1. hexagonal V2CoNiSi2 in P-6m2, #187, 1 + 1 superlattice: r²SCAN enthalpy of formation -0.47 eV per atom
2. monoclinic HfTiCo2B6 in C2/m, #12, 2 + 2 superlattice: r2SCAN+rVV10 enthalpy of formation -0.72 eV per atom